Calculated properties

Formula; Symmetry; Functional; Drude plasma frequency [eV]; vF,rms [×10⁵ m/s]; Interconnect figure of merit ρλ [×10⁻¹⁶ Ω m²]; min. plasma freq. [eV]; Drude plasma energy (maximum over directions) [eV]; Resistivity × MFP along the best axis [×10⁻¹⁶ Ω m²]
hexagonal Ge1 In1 Mg4 Pt2; No. 187; r2SCAN meta-GGA; 4.59; 9.74; 23.7; 1.28; 5.55; 16.3